{"compound": "orthorhombic stannous selenide", "space_group": "Pnma, no. 62", "method": "r2SCAN + SOC", "remark": "The undoped crystal's own electrons and holes change the coefficient by 10 μV/K or more up to 10¹⁸ per cm³ at 900 K, and the second set's often at heavier doping and lower temperature too. Those values hang on the gap, and on giving electrons and holes the same relaxation time. r2SCAN usually makes a gap too narrow. HSE06 gives these bands a gap of 1.01 eV", "undoped Seebeck coefficient with scattering by density of states (600 K) [μV/K]": -567, "undoped Seebeck coefficient with scattering by density of states (900 K) [μV/K]": -378}
{"compound": "TbCuSO7H3", "space_group": "Pnma, no. 62", "method": "DFT (r2SCAN)", "rms displacement along one axis at 0 K (Tb) [Å]": 0.032, "rms displacement along one axis at 0 K (Cu) [Å]": 0.045, "rms displacement along one axis at 0 K (H) [Å]": 0.135, "rms displacement along one axis at 0 K (S) [Å]": 0.042, "rms displacement along one axis at 0 K (O) [Å]": 0.064}
{"compound": "SmNaSe2", "space_group": "R-3m, no. 166", "method": "r2SCAN and r2SCAN+rVV10", "static permittivity": 13.8}
{"compound": "LaWN3", "space_group": "R3c", "system": "at 600 K", "method": "DFT (r2SCAN)", "lattice thermal conductivity within one 100 nm grain (a) [W/(m K)]": 3.8, "lattice thermal conductivity within one 100 nm grain (b) [W/(m K)]": 3.8, "lattice thermal conductivity within one 100 nm grain (c) [W/(m K)]": 3.0}
{"compound": "Ge2OF2", "space_group": "C2/m, no. 12", "system": "holes", "method": "r2SCAN + SOC", "highest power factor over relaxation time (300 K) [×10¹⁰ W/(m K² s)]": 18, "highest power factor over relaxation time (600 K) [×10¹⁰ W/(m K² s)]": 37, "highest power factor over relaxation time (900 K) [×10¹⁰ W/(m K² s)]": 49}
{"compound": "Zn2TiF8", "space_group": "C2/m", "system": "at 300 K", "method": "DFT (r2SCAN)", "lattice thermal conductivity within one 100 nm grain (a) [W/(m K)]": 2.2, "lattice thermal conductivity within one 100 nm grain (b) [W/(m K)]": 3.1, "lattice thermal conductivity within one 100 nm grain (c) [W/(m K)]": 2.3}
{"compound": "Ru2YbP2", "space_group": "I4/mmm, no. 139", "method": "DFT (r2SCAN)", "rms displacement along one axis at 0 K (Yb) [Å]": 0.034, "rms displacement along one axis at 0 K (Ru) [Å]": 0.032, "rms displacement along one axis at 0 K (P) [Å]": 0.044}
{"compound": "ULi4K2O6", "space_group": "P-3m1, no. 164", "method": "DFT (r2SCAN)", "remark": "has imaginary modes", "electronic permittivity": 3.08, "refractive index": 1.75, "birefringence": 0.027, "reflectance below the gap": 0.075, "electronic polarisability [Å³ per formula unit]": 17.2, "highest polar longitudinal frequency [cm-1]": 716}